Q: What does r2SCAN give for a Hf2InC MAX phase(10-10) slab (outermost layer In (out of Hf2In), subsurface 2 Hf (out of Hf2In) and 2 C)?
A: The perpendicular relaxation of the outermost indium atoms away from the slab's central plane is -0.11 angstrom.

Q: What does RPA+ on r2SCAN's orbitals give for migration of the Si_Al–V_Al pair in corundum Al2O3 (2- charge state) (remark: this method missed its lab check)?
A: The hopping barrier within the (0 0 1) plane is 2.47 eV.

Task: estimate the r2SCAN result for a CsTaB2O6(010) slab [Pmn21] (outermost layer O, subsurface Cs and Ta).
Answer: surface formation energy 0.49 J m-2

Task: estimate the HSE06 result for the (001) surface of NaDyNiWO6 [P21] (ending in half a plane of Na2O2 over 2 O, from the bulk band edges) (remark: 4f levels left out).
Answer: electron affinity χ 1.51 eV

Task: estimate the HSE06 result for the (103) surface of Be2SeS [I-42d] (ending in half a plane of Be over Se, from the bulk band edges).
Answer: electron affinity χ 3.08 eV

Q: What does r2SCAN with HSE06 band edges give for nitrogen on the oxygen site in BaTiO3 [C2221] (site 8c at 0.25 0.08 0.08) (remark: further charges may be stable)?
A: The (2+/3+) CTL above the VBM is 1.12 eV, the (2+/3+) CTL below the CBM is 2.48 eV, the (-/2+) CTL above the VBM is 1.45 eV and the (-/2+) CTL below the CBM is 2.15 eV.

Task: estimate the r2SCAN result for the (112) surface of Ni2MnGa [I4/mmm] (ending in Ni2MnGa over Ni2MnGa).
Answer: m_loc of the uppermost Ni sites 0.49 μB and m_loc of the uppermost Mn sites 3.94 μB

Task: estimate the HSE06 result for a complex of aluminum on the zinc site and fluorine on the oxygen site in InGaZnO4 [P2/m] (an ordered alloy).
Answer: net magnetic moment of the defect with charge +2 0 μB

Q: What does r2SCAN give for the (101) surface of Ba2Nb5O9 [P4/mmm] (ending in half a plane of O over BaNbO, NbO, BaNbO, 2 O and Nb2O2)?
A: The vacuum work function is 2.27 eV.

Task: estimate the r2SCAN result for a complex of carbon on the silicon site and phosphorus on the germanium site in zinc-blende Si0.5Ge0.5 (an ordered alloy) (remark: C_Si–P_Ge(0) can rearrange into a lower defect; C_Si–P_Ge(-1) can rearrange into a lower defect).
Answer: (-/0) CTL above the VBM 0.72 eV

Task: estimate the HSE06 on a learned potential's paths result for oxygen vacancy migration in hexagonal InGaO3 (ion charge: -2, path: the easiest).
Answer: activation barrier for hopping 1.30 eV

Q: What does HSE06 give for the (1-12) surface of Ge4Se3S [P-1] (ending in SeS over 2 Se and 4 Ge, from the bulk band edges)?
A: The ionisation energy is 5.46 eV.

Task: estimate the HSE06 result for fluorine on the sulfur site in LaGaOS2 [Pbcm] (site 4d at 0.34 0.51 0.25).
Answer: (-/+) CTL above the VBM 2.24 eV and (-/+) CTL below the CBM 0.80 eV

Task: estimate the r2SCAN result for a Cu3POSe3(001) slab [Cm] (outermost layer half a layer of Cu, subsurface 2 Se, from the bulk band edges).
Answer: ionisation energy 4.33 eV

Q: What does r2SCAN give for a configurationally random alloy of Ti0.5Sc0.5Pd2In [Fm-3m]?
A: The cell volume per atom is 16.9 A^3/atom.

Q: What does r2SCAN+rVV10 with HSE06 band edges give for phosphorus on the sulfur site in InS [R3m] (site 3a at 0 0 0.29)?
A: The (-/0) CTL above the VBM is 0.32 eV and the (-/0) CTL below the CBM is 1.33 eV.